{"formula": "NbCu2", "sg": "P6/mmm", "xc": "r2SCAN", "calculated band gap Eg [eV]": 0.0}
{"formula": "Sn6Ge", "sg": "C2/c", "xc": "r2SCAN", "calculated band gap Eg [eV]": 0.0}
{"formula": "Th3SbAs3", "sg": "R3c", "xc": "HSE06", "calculated band gap Eg [eV]": 0.4}
{"formula": "In2Al3N5", "sg": "P21", "xc": "r2SCAN", "calculated band gap Eg [eV]": 2.4}